First-principles data

## a rearranged form of amorphous Al2O3 with OH, after replacing 0.9 OH per nm² by Cl, 1.11 nm² cell
r2SCAN+rVV10 results
remark: a rebuilt layer, which a real surface needn't reach; one patch of a glass that a learned potential made
conduction band minimum of the slab's upper half relative to vacuum: -2.25 eV